DFT results

compound	space group	functional	result
InPSe2S2	C2	r2SCAN meta-GGA	r2SCAN high-frequency relative permittivity 5.95
MgPo	P63mc	r²SCAN+rVV10	highest principal lattice thermal conductivity (LTC) at 300 K from an r2SCAN phonon BTE calculation 6.31 W/m·K